Pd2Al3 (space group P-3m1) (D5_13, shear on the (10-11) plane in the [-12-10] direction, remaining stresses relaxed to zero) was studied in DFT-r2SCAN (remark: the indices depend on the axes' setting, which may be turned 180° about c from the usual one; past the first instability in r2SCAN), where its Cauchy shear stress at 24.5% shear strain equals 14.1 GPa, its Cauchy shear stress at 25.7% shear strain equals 14.1 GPa, its Cauchy shear stress at 28% shear strain equals 13.9 GPa and its Cauchy shear stress at 31.5% shear strain equals 13.8 GPa.
Within r2SCAN+rVV10, a short-circuited Ir(110)/Hf0.5Zr0.5O2(100)/Ir(110) capacitor with a tetragonal (P42/nmc) film (8 cation planes thick, ordered alloy, clamped to the polar phase's lattice, pseudocubic indices, fourfold axis in the plane along the polar phase's long axis, fcc Ir strained to fit the film, abrupt single-domain model) (remark: the same calculation in HSE06 missed its lab check) is found to have an average electron Schottky barrier of the top and bottom interfaces of 2.00 eV and a hole barrier height averaged over both interfaces of 2.85 eV.
Within optB86b-vdW on r2SCAN geometries, vacancy-mediated Sc diffusion in ditantalum carbide (Ta2C) (space group P-3m1) (Ta sublattice, paired with V_Ta, rich limits at the elemental references or the onset of spontaneous vacancy formation, other compounds not considered) (remark: the same calculation in r2SCAN missed its lab check; diffusion in real samples may be far faster) is found to have an activation energy for diffusion including vacancy formation in the tantalum-rich limit of 8.45 eV and an activation energy for diffusion including vacancy formation in the carbon-rich limit of 7.46 eV.
An O atom (bonded to 4 In; 2.12 Å from the defect) at an O vacancy holding two H (charge +2; as one H on metal and a hydroxyl; the missing O was bonded to 3 In and 1 Zn; nearest metals In at 2.1 Å, In at 2.1 Å, In at 2.6 Å, Zn at 2.9 Å and In at 3.2 Å) in non-crystalline In-Zn oxide of metal composition In:Zn = 2:1 was studied in LAK on r2SCAN geometries (remark: such values missed their lab check; a learned potential made the glass), where its nuclear quadrupole coupling constant C_Q of ¹⁷O equals 2.67 MHz.
Tantalum atoms randomly occupying titanium lattice sites in titanium disilicide (TiSi2) (space group Fddd) (defect-to-lattice-site ratio 11.9:100, corresponding to 36% of the titanium positions) was studied in DFT-PBEsol, where its smallest nearest-neighbour separation between tantalum atoms equals 3.17 Å, its minimum interatomic distance r_min for Ta-Ti pairs equals 3.18 Å, its minimum interatomic distance r_min for Ta-Si pairs equals 2.56 Å, its smallest nearest-neighbour separation between titanium atoms equals 3.18 Å, its minimum interatomic distance r_min for Ti-Si pairs equals 2.52 Å and its smallest nearest-neighbour separation between silicon atoms equals 2.48 Å.
gaseous RuCl2(CO)2 (name: dicarbonyldichlororuthenium) was studied in binary-encounter-Bethe (BEB) theory on G0W0 levels//ωB97X-D3(BJ) (remark: not checked against measurements), where its Maxwellian EII rate coefficient at kT_e = 2 eV equals 4.3e-16 m³/s, its Maxwellian EII rate coefficient at kT_e = 3 eV equals 3.6e-15 m³/s, its Maxwellian EII rate coefficient at kT_e = 5 eV equals 2.3e-14 m³/s and its Maxwellian EII rate coefficient at kT_e = 10 eV equals 1.2e-13 m³/s.
The reaction AsH2C(CH3)3(g) → AsHC(CH3)3* + H* (dissociative adsorption) at the two atoms of one dimer (bare As and bare As) on clean β2(2×4) reconstruction of GaAs(001) (for a top dimer in a 2.55 nm² periodic cell) was studied in rev-vdW-DF2//r2SCAN+rVV10 (remark: r2SCAN+rVV10 missed its lab check on barriers; a higher saddle may lie on the way; the adsorbed state is at another site), where its energy barrier measured from the adsorbed state equals 2.37 eV.
Ge(Si)-N(i) in elemental silicon (Si) (total magnetic moment 1 μB for q = 0 and 0 μB for q = -1, metastable configuration at q = 0) was studied in DFT-r2SCAN (remark: from an extrapolated curve; such barriers missed their lab check, and real ones can be far lower), where its classical h⁺ capture barrier (CCD curve crossing, q_initial = -1) equals 0.04 eV.